Calculated properties

When NbV3O8 (space group P2/m) is calculated with PET-OMat-S (machine-learned potential) (remark: without LO-TO splitting), the ω_max(Γ) is 849 cm-1.
When Au3Ag4In2 (space group C2/m) is calculated with SevenNet-l3i5 (machine-learned potential) (remark: without LO-TO splitting), the ω_max(Γ) is 126 cm-1.
When NaBrF (space group I4/mmm) is calculated with SevenNet-0 (machine-learned potential) (remark: without LO-TO splitting), the ω_max(Γ) is 324 cm-1.
When Mn4Fe2PbSi (space group P-4m2) is calculated with SevenNet-l3i5 (machine-learned potential) (remark: doubtful: it relaxed to a cell whose proportions differ from the given one's by over 8%; without LO-TO splitting), the ω_max(Γ) is 379 cm-1.
We ran PET-MAD-S 1.6 (machine-learned potential) on HfTiP (space group P-62m) (remark: without LO-TO splitting) and found that its ω_max(Γ) is 410 cm-1.
We ran MACE-MPA-0 (machine-learned potential) on PbHgS2 (space group C2/m) (remark: without LO-TO splitting) and found that its ω_max(Γ) is 228 cm-1.
We ran SevenNet-l3i5 (machine-learned potential) on Mn4N3 (space group I4/mmm) (remark: without LO-TO splitting) and found that its ω_max(Γ) is 447 cm-1.
When Ti5Cd3 (space group Cmmm) is calculated with PBEsol (remark: without LO-TO splitting), the ω_max(Γ) is 245 cm-1.